Simulation summary

We ran HSE06 on La at Hf's lattice site in an m-HfO2(010) stack between TiN(001) electrodes, excess O 3.7 nm⁻² (N = 9.4×10¹³ cm⁻², m-HfO2 site coordinated to 7 O, 10.8 Å from the electrode's outermost plane at interface 2) (remark: one site in one model; a hybrid's energy for a metal is a doubtful reference; not checked against measurements) and found that its energy to form the defect with electrons exchanged at the electrode Fermi level and atoms with dhcp lanthanum and hcp hafnium is 1.48 eV. When La on Hf's site in a stack of orthorhombic Hf0.5Zr0.5O2 between TiN(111) electrodes with 5.6 more O per nm² (2.8 Å from the electrode's outer plane at interface 1, at a site bonded to 7 O, 6.3×10¹³ per cm²) is calculated with PBEsol (remark: one site in one model; not checked against measurements), the energy to form the defect with electrons exchanged at the electrode Fermi level and atoms with dhcp lanthanum and hcp hafnium is -0.78 eV. When O_i in an m-ZrO2(010) stack between TiN(001) electrodes with 5.5 O/nm² in excess (monoclinic ZrO2 side of interface 1, 8.1 Å from the outer electrode plane, sheet density 9.2×10¹³ cm⁻²) is calculated with LAK (remark: one site in one model; a lone defect's would differ; only one void was searched; not checked against measurements), the formation energy at the Fermi energy of the electrode, using the O2 molecule as the chemical potential reference is -0.77 eV.